## W_Hf near the amorphous HfO₂/WSe₂ monolayer heterointerface, 2.7 Å into the amorphous HfO2 from interface 1, at a site bonded to 7 O
HSE06+D3(BJ) results
remark: one site in one model; this method missed its lab check
vertical +2 → +1 transition level above the valence band maximum of monolayer WSe₂: 1.60 eV
ionic relaxation energy in charge state +1 after a vertical transition from charge state +2: 1.03 eV
vertical +1 → +2 transition level above the valence band maximum of monolayer WSe₂: -0.43 eV
ionic relaxation energy in charge state +2 after a vertical transition from charge state +1: 1.01 eV
mass-weighted structural difference between the equilibrium geometries in charge states +2 and +1: 4.3 amu^½ Å